Compound & System & Method & Remark & Result \\
\hline
Cu (111), bare & TiI4 adsorbed on a full inhibitor layer of butanethiol (bound by BuSH → C4H9S* + ½ H2; 6.1 per nm²), less one molecule per cell,, 1.48 nm² of surface per supercell & transition-state theory on r2SCAN+rVV10 & not checked against measurements; with estimated vibrations & Arrhenius E$_{a}$ for molecular desorption at 400 °C 0.80 eV; log10(A$_{des}$ / s⁻¹) for molecular desorption at 400 °C 17.4; 250 °C rate constant for desorption as the intact molecule, as log10(k/s⁻¹) 9.7; 400 °C rate constant for desorption as the intact molecule, as log10(k/s⁻¹) 11.4; 550 °C rate constant for desorption as the intact molecule, as log10(k/s⁻¹) 12.5 \\
amorphous WO3 with 4.1 OH per nm² (a model of tungsten's native oxide), carrying the product of O-H* + Ru(EtCp)(dmpd) → O-Ru(EtCp)* + Hdmpd & H2 adsorbed, 1.46 nm² of surface per supercell & transition-state theory on rev-vdW-DF2//r2SCAN+rVV10 & not checked against measurements; one patch of a glass that a learned potential made; the precursor's own reaction is doubtful & Arrhenius E$_{a}$ for molecular desorption at 250 °C 0.27 eV; 150 °C rate constant for desorption as the intact molecule, as log10(k/s⁻¹) 12.2; 250 °C rate constant for desorption as the intact molecule, as log10(k/s⁻¹) 12.8 \\
amorphous Al2O3 with 7.2 OH per nm² & MoO2Cl2 adsorbed on a full inhibitor layer of trimethoxy(phenyl)silane (bound by SiPh(OMe)3 + H* → SiC8H11O2* + CH4O; 1.8 per nm²), 1.11 nm² cell & transition-state theory on ωB97M-V//r2SCAN+rVV10 & not checked against measurements; one patch of a glass that a learned potential made; the slab has a lower form; with estimated vibrations & Arrhenius E$_{a}$ for molecular desorption at 400 °C 0.84 eV; 250 °C rate constant for desorption as the intact molecule, as log10(k/s⁻¹) 10.4; 400 °C rate constant for desorption as the intact molecule, as log10(k/s⁻¹) 12.2 \\
α-cristobalite SiO$_{2}$(101) slab terminated with NH$_{2}$ at 4.9 groups/nm² & tricarbonyl(trimethylenemethane)ruthenium adsorbed, 1.63 nm² of surface per supercell & transition-state theory on r2SCAN+rVV10 & not checked against measurements; the slab has a lower form; the surface is metastable, as it has a lower form & Arrhenius E$_{a}$ for molecular desorption at 250 °C 0.46 eV; log10(A$_{des}$ / s⁻¹) for molecular desorption at 250 °C 16.9; 150 °C rate constant for desorption as the intact molecule, as log10(k/s⁻¹) 11.4; 250 °C rate constant for desorption as the intact molecule, as log10(k/s⁻¹) 12.5 \\
wurtzite CoO(0001) with 5.7 bridging OH per nm² (a model of cobalt's native oxide) & tetrakis(dimethylamido)hafnium adsorbed on a full inhibitor layer of bis(dimethylamino)dimethylsilane (bound by SiMe2(NMe2)2 + H* → SiC4H12N* + C2H7N; 2.8 per nm²), less one molecule per cell,, 1.40 nm² cell & transition-state theory on optB88-vdW//r2SCAN+rVV10 & not checked against measurements; this method nearly closes the oxide's gap; with estimated vibrations & Arrhenius E$_{a}$ for molecular desorption at 250 °C 0.96 eV; 150 °C rate constant for desorption as the intact molecule, as log10(k/s⁻¹) 7.7; 250 °C rate constant for desorption as the intact molecule, as log10(k/s⁻¹) 9.9; 350 °C rate constant for desorption as the intact molecule, as log10(k/s⁻¹) 11.4 \\
bare β-Mo2N(001) & tetrakis(dimethylamido)hafnium adsorbed, 1.44 nm² of surface per supercell & transition-state theory on r2SCAN+rVV10 & not checked against measurements; r2SCAN+rVV10's magnetism here may be an artefact; the slab has a lower form & Arrhenius E$_{a}$ for molecular desorption at 250 °C 4.05 eV; log10(A$_{des}$ / s⁻¹) for molecular desorption at 250 °C 23.6; 150 °C rate constant for desorption as the intact molecule, as log10(k/s⁻¹) -24.6; 250 °C rate constant for desorption as the intact molecule, as log10(k/s⁻¹) -15.4; 350 °C rate constant for desorption as the intact molecule, as log10(k/s⁻¹) -9.1; 450 °C rate constant for desorption as the intact molecule, as log10(k/s⁻¹) -4.6 \\
HfO$_{2}$ (amorphous, 6.7 surface F per nm²) & tetrakis(ethylmethylamido)hafnium adsorbed, 1.19 nm² of surface per supercell & transition-state theory on optB88-vdW//r2SCAN+rVV10 & not checked against measurements; crowded by its periodic images; one patch of a glass that a learned potential made; the slab has a lower form & Arrhenius E$_{a}$ for molecular desorption at 250 °C 2.59 eV; 150 °C rate constant for desorption as the intact molecule, as log10(k/s⁻¹) -7.4; 250 °C rate constant for desorption as the intact molecule, as log10(k/s⁻¹) -1.5; 350 °C rate constant for desorption as the intact molecule, as log10(k/s⁻¹) 2.5; 450 °C rate constant for desorption as the intact molecule, as log10(k/s⁻¹) 5.3 \\
bare cubic TaN(100), distorted & dicarbonyl(cyclopentadienyl)(ethyl)ruthenium adsorbed, 1.54 nm² cell & transition-state theory on optB88-vdW//r2SCAN+rVV10 & not checked against measurements; a structure isn't fully relaxed; its electronic state is in doubt; the ideal slab's distortion is peculiar to this cell & Arrhenius E$_{a}$ for molecular desorption at 250 °C 2.64 eV; 150 °C rate constant for desorption as the intact molecule, as log10(k/s⁻¹) -11.3; 250 °C rate constant for desorption as the intact molecule, as log10(k/s⁻¹) -5.3; 350 °C rate constant for desorption as the intact molecule, as log10(k/s⁻¹) -1.2; 450 °C rate constant for desorption as the intact molecule, as log10(k/s⁻¹) 1.7 \\
W (110), bare & dimethylbis(methylcyclopentadienyl)hafnium adsorbed on a full inhibitor layer of aniline (bound by aniline → C6H6N* + ½ H2; 2.7 per nm²), less one molecule per cell,, 1.48 nm² of surface per supercell & transition-state theory on r2SCAN+rVV10 & not checked against measurements; with estimated vibrations & Arrhenius E$_{a}$ for molecular desorption at 250 °C 1.08 eV; log10(A$_{des}$ / s⁻¹) for molecular desorption at 250 °C 18.4; 150 °C rate constant for desorption as the intact molecule, as log10(k/s⁻¹) 5.5; 250 °C rate constant for desorption as the intact molecule, as log10(k/s⁻¹) 8.0; 350 °C rate constant for desorption as the intact molecule, as log10(k/s⁻¹) 9.6 \\
OH/NH-covered β-Si$_{3}$N$_{4}$(0001), with 6.0 OH nm⁻² and 6.0 NH nm⁻² & (benzene)(1,3-cyclohexadiene)ruthenium adsorbed, 1.50 nm² of surface per supercell & transition-state theory on r2SCAN+rVV10 & not checked against measurements; the slab has a lower form & Arrhenius E$_{a}$ for molecular desorption at 250 °C 0.65 eV; log10(A$_{des}$ / s⁻¹) for molecular desorption at 250 °C 18.1; 150 °C rate constant for desorption as the intact molecule, as log10(k/s⁻¹) 10.3; 250 °C rate constant for desorption as the intact molecule, as log10(k/s⁻¹) 11.8; 350 °C rate constant for desorption as the intact molecule, as log10(k/s⁻¹) 12.8 \\
amorphous MoO$_{3}$ with an OH density of 4.1 nm⁻², as a model of native Mo oxide & tricarbonyl(trimethylenemethane)ruthenium adsorbed on a full inhibitor layer of aniline (bound by aniline + OH* → C6H6N* + H2O; 2.7 per nm²), less one molecule per cell,, 1.46 nm² of surface per supercell & transition-state theory on rev-vdW-DF2//r2SCAN+rVV10 & not checked against measurements; one patch of a glass that a learned potential made; with estimated vibrations & Arrhenius E$_{a}$ for molecular desorption at 250 °C 0.74 eV; 150 °C rate constant for desorption as the intact molecule, as log10(k/s⁻¹) 8.7; 250 °C rate constant for desorption as the intact molecule, as log10(k/s⁻¹) 10.4; 350 °C rate constant for desorption as the intact molecule, as log10(k/s⁻¹) 11.5 \\
bare TiN(100) slab & bis(acetylacetonato)dioxomolybdenum adsorbed, 1.78 nm² of surface per supercell & transition-state theory on optB88-vdW//r2SCAN+rVV10 & not checked against measurements; crowded by its periodic images; the adsorbed molecule has a nearly broken bond & Arrhenius E$_{a}$ for molecular desorption at 250 °C 5.01 eV; 150 °C rate constant for desorption as the intact molecule, as log10(k/s⁻¹) -37.9; 250 °C rate constant for desorption as the intact molecule, as log10(k/s⁻¹) -26.5; 350 °C rate constant for desorption as the intact molecule, as log10(k/s⁻¹) -18.7; 450 °C rate constant for desorption as the intact molecule, as log10(k/s⁻¹) -13.2 \\
H-passivated Ge(100)-2×1 with each dimer atom bonded to one H & HfCl4 adsorbed, 1.28 nm² of surface per supercell & transition-state theory on rev-vdW-DF2//r2SCAN+rVV10 & not checked against measurements & Arrhenius E$_{a}$ for molecular desorption at 250 °C 0.36 eV; 150 °C rate constant for desorption as the intact molecule, as log10(k/s⁻¹) 12.0; 250 °C rate constant for desorption as the intact molecule, as log10(k/s⁻¹) 12.8 \\
Mo (110), bare & MoCl5 adsorbed on a full inhibitor layer of hexanethiol (bound by HexSH → C6H13S* + ½ H2; 5.9 per nm²), 1.54 nm² of surface per supercell & transition-state theory on optB88-vdW//r2SCAN+rVV10 & not checked against measurements; each molecule is taken to wait as the bound ion; the adsorbed precursor is ionized, so this holds only at about one per cell; with estimated vibrations & Arrhenius E$_{a}$ for molecular desorption at 400 °C 1.19 eV; 250 °C rate constant for desorption as the intact molecule, as log10(k/s⁻¹) 5.3; 400 °C rate constant for desorption as the intact molecule, as log10(k/s⁻¹) 7.9; 550 °C rate constant for desorption as the intact molecule, as log10(k/s⁻¹) 9.5 \\
Ru (0001), bare & tetrakis(dimethylamido)hafnium adsorbed on a full inhibitor layer of 1-hexene (bound by BuCHCH2 → C6H11* + ½ H2; 4.4 per nm²), less one molecule per cell,, 1.57 nm² of surface per supercell & transition-state theory on optB88-vdW//r2SCAN+rVV10 & not checked against measurements; with estimated vibrations & Arrhenius E$_{a}$ for molecular desorption at 250 °C 1.24 eV; 150 °C rate constant for desorption as the intact molecule, as log10(k/s⁻¹) 4.3; 250 °C rate constant for desorption as the intact molecule, as log10(k/s⁻¹) 7.1; 350 °C rate constant for desorption as the intact molecule, as log10(k/s⁻¹) 9.0 \\
disordered RuO$_{2}$ adlayer on Ru(0001) with surface OH coverage of 3.8 per nm² (model of native RuOx on Ru) & bis(ethylcyclopentadienyl)ruthenium adsorbed on a full inhibitor layer of butanethiol (bound by BuSH + OH* → C4H9S* + H2O; 3.8 per nm²), less one molecule per cell,, 1.57 nm² of surface per supercell & transition-state theory on optB88-vdW//r2SCAN+rVV10 & not checked against measurements; its electronic state is in doubt; one patch of a glass that a learned potential made; the reference layer relaxed to a lower form; with estimated vibrations & Arrhenius E$_{a}$ for molecular desorption at 250 °C 1.04 eV; 150 °C rate constant for desorption as the intact molecule, as log10(k/s⁻¹) 5.9; 250 °C rate constant for desorption as the intact molecule, as log10(k/s⁻¹) 8.2; 350 °C rate constant for desorption as the intact molecule, as log10(k/s⁻¹) 9.8 \\